Computed values

the reaction CH3C(O)CHC(CH2)O* + O* → CH2C(O)CHC(CH2)O* + OH* on Ru(10-11)
functional: rev-vdW-DF2
C-H bond length in the transition state (breaking bond): 1.50 Å
H-O bond length in the transition state (forming bond): 1.33 Å
magnitude of the imaginary vibrational wavenumber at the saddle point, slab kept rigid: 1492 cm⁻¹
net charge on the adsorbate at the saddle point (Bader partitioning): -1.80 e
ZPE correction to E_a,fwd: -0.17 eV

the reaction CHCHCHCHCHCC* → CCHCHCHCHCC* + H* on Mo(110)
functional: rev-vdW-DF2
C-H bond length in the transition state (breaking bond): 1.73 Å
magnitude of the imaginary vibrational wavenumber at the saddle point, slab kept rigid: 869 cm⁻¹
net charge on the adsorbate at the saddle point (Bader partitioning): -2.56 e
ZPE correction to E_a,fwd: -0.08 eV